| Compound | Symmetry | System | Functional | Remark | Result |
|---|---|---|---|---|---|
| dimerized Si(100)-(2×1) with one terminal Si-I bond per dimer atom | - | etch step (*Si)2(*SiI)SiI + NH3(g) → (*Si)2(*SiI)Si(NH2) + HI(g) (NH3 replacing I), periodic slab with a lateral area of 1.18 nm² | transition-state theory on RPBE//r²SCAN+rVV10 | r2SCAN+rVV10 missed its lab check on barriers; a higher saddle may lie on the way; includes the strain of a crowded layer | log base 10 of the number of barrier crossings per second per open site from the gas at 25 °C and 1 Torr -19.1; log base 10 of the number of barrier crossings per second per open site from the gas at 250 °C and 1 Torr -10.2; log base 10 of the number of barrier crossings per second per open site from the gas at 600 °C and 1 Torr -5.4 |
| one O atom on free-standing graphene with a six-atom hole (one ring) whose 6 rim atoms are replaced by O | - | - | rev-vdW-DF2 on r²SCAN+rVV10 geometries | r2SCAN+rVV10 missed the one such barrier measured; the top is that of leaving the landing site, not of the opening itself; assumes that the spin changes freely; changing places with one of the sheet's atoms may be far easier; partly strain, at r2SCAN+rVV10's lattice constant | energy barrier for passing through the sheet from the landing site 3.37 eV |
| SiHCl2 adsorbed on Si-terminated TaSi2(10-12) precovered with 3.9 N(CH3)2 per nm² | - | 1.53 nm² cell | r²SCAN+rVV10//rev-vdW-DF2 | the same calculation in rev-vdW-DF2 missed its lab check on clean surfaces; the layer rearranges into a higher form than its reference, and a lower one may exist; an adsorbed state may be short-lived | ΔE_ads relative to the clean surface (positive = weaker adsorption) 0.78 eV |
| c-boron nitride | - | interstitial Zn atom (Znᵢ), neutral point defects, number density 1·10²⁰ cm⁻³ | HSE06 (partly with r²SCAN force constants) + T-matrix and Boltzmann transport | the same calculation in r2SCAN missed its lab check; from a small supercell, whose images affect the defect strongly | suppression of the phonon thermal conductivity at 300 K 75 %; 1/κ_defective − 1/κ_pristine at 300 K 3.3 m K/kW |
| MoP | P-6m2 | C trapped at a vacancy of P, C next to 6 Mo, including the vacancy's formation, C taken from diamond, removed P referred to the pure element | PBEsol on rescaled r²SCAN geometries | not checked against measurements | solution energy without ZPE correction 2.36 eV |
| one Se atom on free-standing monolayer h-BN with a single B vacancy whose 3 rim atoms are replaced by O | - | - | r²SCAN+rVV10 | r2SCAN+rVV10 missed the one such barrier measured; bonds of the sheet break open; the atom probably desorbs more easily than it passes | energy barrier for passing through the sheet from the landing site 3.57 eV |
| θ-tantalum nitride | - | Sn dopant on a Ta site paired with a missing Ta atom (Sn_Ta–v_Ta), ground-state configuration along the migration path | RPBE | a rival form or path lies close; not checked against measurements | V_rel 2.4 Å³ |
| diamond-cubic germanium | Fd3̄m, cubic | Mn on a lattice site (Mn_Ge), neutral defect with 3 unpaired electrons, concentration 1 × 10²⁰ cm⁻³ | HSE06 (partly with r²SCAN force constants) + T-matrix and Boltzmann transport | the same calculation in r2SCAN missed its lab check; leaves out scattering by the defect's spin or reorientation; from a small supercell, whose images affect the defect strongly | lattice thermal conductivity at 300 K with defect scattering from the mass difference only 65.1 W/m-K; phonon thermal conductivity at 300 K with defect-induced force-constant changes but no mass difference 30.5 W/m-K |
| amorphous Ga-Zn oxide (Ga:Zn = 5:1) | - | O atom (bonded to 3 Ga and 1 Zn; 3.73 Å from the defect) at interstitial H (charge +1; as a hydroxyl; nearest metals Ga at 2.3 Å, Ga at 2.5 Å, Zn at 2.6 Å, Ga at 2.6 Å and Zn at 3.1 Å) | r2SCAN meta-GGA | not checked against measurements; a learned potential made the glass; without the cell's charged background, about 0.2 eV higher per unit of positive charge; with the core hole its sign may differ | initial-state O 1s core-level binding energy shift relative to the O average in the defect-free film 0.15 eV; initial-state O 1s core-level binding energy shift relative to the same atom in the defect-free structure 0.09 eV |
| a shorted capacitor of polar (Pca21) Hf0.5Zr0.5O2 (001) between W(110) electrodes | - | 8 cation planes thick, ordered alloy, bcc W strained to fit the film, abrupt single-domain model, polarization counted from cubic fluorite, with Nb in place of the metal of the electrode's first plane at its top interface, polarized toward the top interface | PBEsol on r²SCAN+rVV10 geometries | not checked against measurements | change of the top interface's conduction-band barrier relative to the unmodified interface -0.73 eV |
| homogeneous gas-phase silylation step MoBr₄ + SiH₂Cl₂ → Mo(SiHCl₂)Br₃ + HBr | - | - | ωB97X-D3(BJ) | - | length of the reacting Mo–Br bond in the first reactant 2.36 angstrom; BO_Mayer(Mo–Br) of the reacting bond in reactant 1 1.17; atomic charge of Mo in the first reactant from Hirshfeld population analysis 0.49 e; H–Si interatomic distance for the bond undergoing reaction in the second reactant 1.47 angstrom; H-Si Mayer BO (reacting bond, reactant 2) 0.94 |
| GaN(10-10), with one OH on each top Ga and one H on each top N, after replacing 6.1 OH per nm² by Cl | - | reaction OH(surface) + HCl(g) → Cl(surface) + H2O(g), 0.99 nm² cell | HSE06//r²SCAN+rVV10 | not checked against measurements | mean differential reaction energy over the range from zero to this coverage -0.42 eV; mean ΔE_rxn from 4.1 nm⁻² up to this coverage -0.30 eV |
| hexagonal La2O3 | P-3m1 | Al on La's site next to a vacancy of La, charge -3, atom: Al with 4 O at 1.78 to 1.83 Å, part of the defect | r2SCAN meta-GGA | - | Al Bader charge q (ground state) 2.45 e |
| bare Ir(111) | - | C atom (bonded to 3 H and C; one of 3 alike) of intact adsorbed dicobalt hexacarbonyl tert-butylacetylene, coverage 0.63 per nm² | PBEsol ΔSCF on r²SCAN+rVV10 geometries | its lab check passed, but had no case like this; partly dissociated, with a bond stretched by over 18%; at best metastable, as a reacted form is lower | C 1s binding energy (referenced to the Fermi level, calibrated to one measured line) 283.41 eV |
| short-circuited SrNbO₃(001)/wurtzite GaN(0001)/SrNbO₃(001) capacitor with SrO-terminated electrodes | - | 8 cation layers thick, cubic perovskite SrNbO₃ strained to match the film, single domain with abrupt interfaces | spin-polarized r²SCAN+rVV10 on geometries relaxed without spin | the same calculation in HSE06 missed its lab check; an electrode reconstructed; carriers spilled into the film in r2SCAN+rVV10, so barriers and fields reflect a pinned band edge, not the interface; in GaN, electron barriers came out too high and hole barriers too low | electron Schottky barrier height with polarization pointing away from the interface 2.23 eV; Φn (P pointing toward the interface) -0.54 eV; p-type Schottky barrier with polarisation pointing away from the interface 0.08 eV; p-type Schottky barrier with polarisation pointing towards the interface 2.85 eV |
| adlayer of MeCp on Si-terminated HfSi(210) (axes b < c < a) | - | simulation cell of 2.14 nm² in the surface plane | rev-vdW-DF2 | - | eΦ at an adsorbate coverage of 3.3 per nm² 4.04 eV; average Bader charge per adsorbate at a coverage of 3.3 nm⁻² -0.55 e |
| zinc-blende GaAs | F-43m | Ga on As's site next to N on As's site, charge -2 | r2SCAN meta-GGA | such values missed their lab check; one k-point can split like atoms by about 0.3 eV | initial-state As 3d core-level binding-energy shift relative to the perfect crystal, averaged over 2 atoms 3.4 Å from the defect center -0.57 eV; initial-state As 3d core-level shift ΔEB with respect to the perfect crystal for the atom at 4.3 Å from the defect centre -0.35 eV; initial-state As 3d core-level shift ΔEB with respect to the perfect crystal for the atom at 4.5 Å from the defect centre -0.56 eV; initial-state As 3d core-level binding-energy shift relative to the perfect crystal, averaged over 4 atoms 5.1 Å from the defect center -0.31 eV; initial-state As 3d core-level shift ΔEB with respect to the perfect crystal for the atom at 5.8 Å from the defect centre -0.30 eV |
| a shorted capacitor of polar (Pca21) Hf0.5Zr0.5O2 (111) between Ru(0001) electrodes | - | 6 cation planes thick, ordered alloy, hcp Ru strained to fit the film, abrupt single-domain model, polarization counted from cubic fluorite, with Al in place of the metal of the electrode's first plane at its top interface, polarized toward the top interface | RPBE on r²SCAN+rVV10 geometries | not checked against measurements | change of the top interface's conduction-band barrier relative to the unmodified interface -0.58 eV |
| theta-Al2O3 | C2/m | F on O's site next to Hf on Al's site, in its lowest form at each charge | HSE06 hybrid DFT | not checked against measurements | ΔE^f (q = 0, hydrostatic, ΔV/V0 = -1.5%) 258 meV; ΔE^f (q = 0, hydrostatic, ΔV/V0 = +1.5%) -256 meV; formation energy at -2% (001) biaxial strain relative to the unstrained crystal, q = 0 577 meV; formation energy at +2% (001) biaxial strain relative to the unstrained crystal, q = 0 -566 meV; strain-induced shift in formation energy for charge state q = 0, uniaxial stress along [100], ε = -1% 102 meV; strain-induced shift in formation energy for charge state q = 0, uniaxial stress along [100], ε = +1% -99 meV |
| porous OSG (SiCOH) with CH3/Si = 2/3 (Si₂₇C₁₈O₄₅H₅₄ cell) | - | one NO molecule, bottleneck of one cell, d(center–nearest atom) = 3.03 Å in the unperturbed host, guest–host d_min = 2.99 Å for O···H | r²SCAN on r²SCAN+rVV10 geometries | not checked against measurements; the glass is a bond-switching model; the search can miss sites where the gas takes an electron or reacts; a lower path may be missing; the top is approximate, as no saddle converged | permeation barrier (highest point on the lowest-barrier path through the glass, relative to the free gas) -0.03 eV; migration barrier from the lowest-energy site to the highest saddle point on the most favorable path through the glass 0.06 eV |
| amorphous indium-zinc oxide (1:1 In:Zn) | - | O atom (bonded to 4 In; 2.75 Å from the defect) at an O vacancy holding one H (charge +1; as H on metal; the missing O was bonded to 3 In and 1 Zn; nearest metals Zn at 1.8 Å, In at 2.2 Å, In at 2.3 Å, In at 2.8 Å and In at 2.9 Å) | r2SCAN meta-GGA | such values missed their lab check; a learned potential made the glass | ¹⁷O quadrupolar coupling constant C_Q -2.44 MHz; ηQ 0.79 |
| amorphous InGaZnO₄ with 6.9 OH/nm² | - | reaction O-Hf(NEtMe)3* + H2O → O-Hf(NEtMe)2(OH)* + HNEtMe (co-reactant's ligand exchange; following O-H* + Hf(NEtMe)4 → O-Hf(NEtMe)3* + HNEtMe; the grafted Hf is bonded to two O of the surface), 1.16 nm² slab cell | RPBE//r²SCAN+rVV10 | not checked against measurements; one patch of a glass that a learned potential made; the reference surface relaxed to a lower form | E_ads of the unreacted molecule (negative = bound) -0.30 eV; reaction energy after desorption of the gaseous product, relative to the separated reactants -0.96 eV; overall reaction energy at the best site found, separated reactants to separated products -1.39 eV; energy of the adsorbed products relative to the separated reactants, before desorption -0.72 eV; E_des (product) -0.24 eV |
| baddeleyite-type hafnium oxide | - | F dopant on an O site paired with a La dopant on a Hf site (F_O–La_Hf), charge 0, on the O site with 3 Hf at 2.04 to 2.14 Å, atom: O with 2 Hf at 1.98 to 2.09 Å and 1 La at 2.24 Å, 2.2 Å from the defect | PBEsol ΔSCF on r²SCAN geometries | such values missed their lab check | O 1s core-level shift relative to the same site in the perfect crystal -0.37 eV; O 1s binding energy minus its site-averaged value in the defect-free lattice -0.61 eV |
| cubic Sc2O3 | Ia-3 | Pd migration by the interstitial mechanism, path: the lowest for long-range travel, charge 0 | r2SCAN meta-GGA | not checked against measurements | migration barrier Em 0.81 eV |